Computed values

1T-PtS2 [P-3m1], substitutional Sb impurity at the S site, substituted fraction x = 1/18 by r2SCAN+D3(BJ)-ATM -> calculated gap between filled and empty levels 0.000 eV